GaAs [F-43m], Au replacing Ga at a full screw dislocation, Burgers vector 1/2⟨110⟩, line along ⟨110⟩, core structure: glide set, reconstructed with a double period, one defect per 16.0 Å of line by r2SCAN meta-GGA → distance between Au and its closest neighboring atom at the core, charge 0 2.50 angstrom, net atomic charge of Au at the dislocation core from Löwdin population analysis, charge state 0 0.68 e, core-centre distance of the minimum-energy site, charge 0 2.8 angstrom, percentage excess in Voronoi volume, in the pristine core, at its preferred site in charge state 0 5.6 %
amorphous-phase In2O3, O atom (bonded to 4 In; 3.89 Å from the defect) at interstitial H (charge +1; as a hydroxyl; nearest metals In at 2.6 Å, In at 2.6 Å, In at 2.6 Å, In at 2.7 Å and In at 2.8 Å) by r2SCAN meta-GGA (remark: such values missed their lab check; a learned potential made the glass) → ¹⁷O quadrupole coupling constant (C_Q) 2.04 MHz, asymmetry parameter η of the electric field gradient tensor 0.83
wurtzite Zn0.67Mg0.33O with silicon substituted on 4.17% of cation sites and a compensating cation-vacancy concentration of 4.17% of cation sites, stress-free, one quasi-random Zn28Mg16Si2O48 cell by DFT (PBEsol) (remark: not checked against measurements) → a-axis length 3.241 angstrom, unit-cell dimension along the c axis 5.149 angstrom
Ti-for-Ni substitution at the (011) twin boundary of MnP-structure NiSi, 1.51 solute atoms per nm² by LAK + Landauer transport (remark: the same calculation in r2SCAN missed its lab check on pure metals' clean boundaries; may not be converged) → increase in resistance-area product over the clean boundary 0.040 fΩ m², ASR (area-specific resistance) 1.93 fΩ m², mean electron reflectance 51.8 %, conductance per area from the Landauer formula 0.2692 ×10¹⁵ S/m²
hydroxylated β-Ga2O3(010), with 5.8 terminal OH and 5.8 bridging OH per nm², surface O atom (bonded to H, and to Sn of the adsorbate; accepting an H bond from O; 0.5 Å above the adsorbate-free surface's top heavy atom) beside the adsorbed product of the step O-Sn(NMe2)3* + H2O → O-Sn(NMe2)2(OH)* + HNMe2 (earlier: Sn(NMe2)4 binds at O-H and loses NMe2 as HNMe2), coverage 0.73 per nm² by PBEsol ΔSCF on r2SCAN+rVV10 geometries (remark: its lab check passed, but had no case like this; the product may have lower forms) → binding energy Eb of the oxygen 1s level with respect to the vacuum level of the surface without adsorbates (calibrated to one measured line) 536.61 eV, O 1s binding energy shift relative to the substrate peak 0.84 eV
CsCl-type IrAl(110) / one sheet of graphene / CsCl-type IrAl(110) junction, listed from the bottom up, matched at 4:10:4 surface cells, strained by up to 1.4%, each crystal's close-packed rows turned from the last one's by 6° then 6°, taking the sheet's zigzag rows by r2SCAN+rVV10 (remark: an idealized interface) → net QTAIM charge per unit area of the lower IrAl 0.1 e/nm², net Bader charge per area of the graphene -0.3 e/nm², areal net Bader charge of the upper IrAl 0.1 e/nm²
the reaction CHCNH* → CHCN* + H* on Co/Si-terminated CoSi2(110) by RPBE//rev-vdW-DF2 → barrier height from the adsorbed reactant to the transition state 1.11 eV
MFM capacitor at 0 V (ferroelectric: Pca21 Hf0.5Zr0.5O2 (001), both electrodes: Si-terminated CoSi2 (001)), 8 cation planes thick, ordered alloy, fluorite-type CoSi2 strained to fit the film, abrupt single-domain model, polarization counted from cubic fluorite, with 1/2 O added and 1/2 H added for each outermost cation at its top interface, at the bottom electrode by r2SCAN+rVV10 (remark: this method missed its lab check; the electrode is strained by up to 5.1%; an electrode reconstructed; electrons in the film probably pin an interface's barrier; includes any change in the interface's bonding) → ΔφBn on switching P from pointing toward the electrode to pointing away from it -0.20 eV
interstitial H defect in the near-interface region of model 3 of the SiO2/Si(001) stack, 1.3 Å into the amorphous SiO2 from interface 1, bonded to 1 Si at charge +1, bonded to 1 Si at charge -1 by HSE06 hybrid DFT (remark: one site in one model; one charge is only metastable; its rebonding leaves an atom further out short of a bond; the H stays a proton, with its electrons on the stack's own atoms; this method missed its lab check) → thermodynamic transition level ε(0/-1) relative to the valence band maximum of amorphous SiO2 4.64 eV, energy from the 0/-1 transition level up to the amorphous SiO2 CBM 2.83 eV
4H-SiC [P63mc], Sc–C complex (Sc_Si–C_Si), 4H polytype, charge -1, on the Si site with 4 C at 1.88 to 1.89 Å by r2SCAN meta-GGA (remark: such values missed their lab check) → Si 2p core-electron binding energy shift ΔCEBE referenced to defect-free bulk (initial-state model, mean of 2 atoms at a distance of 4.1 Å from the defect centre) -0.50 eV, initial-state chemical shift of the silicon 2p binding energy for one atom 4.5 Å from the centre of the defect, referenced to the perfect lattice -0.37 eV
YAl3N4 [Cm], Re on Al's site, an ordered alloy, on the 2a site with 4 N neighbours at a mean 1.96 Å by r2SCAN with HSE06 band edges (remark: a charge may not be stable; such peaks were too low in GaN) → luminescence band maximum for radiative capture of a hole by the defect with charge +1 1.19 eV
amorphous oxide with a metal composition of In:Ga:Zn = 10:1:1, O atom (bonded to 3 In; 2.26 Å from the defect) at an O vacancy holding two H (charge +2; as one H on metal and a hydroxyl; the missing O was bonded to 2 In and 1 Ga; nearest metals Ga at 1.8 Å, In at 2.0 Å, In at 2.3 Å, In at 3.2 Å and In at 3.5 Å) by r2SCAN meta-GGA (remark: not checked against measurements; a learned potential made the glass; without the cell's charged background, about 0.2 eV higher per unit of positive charge; with the core hole its sign may differ) → initial-state chemical shift of the O 1s binding energy from its mean in the defect-free film -0.03 eV, change in the atom's initial-state O 1s binding energy on introducing the defect 0.10 eV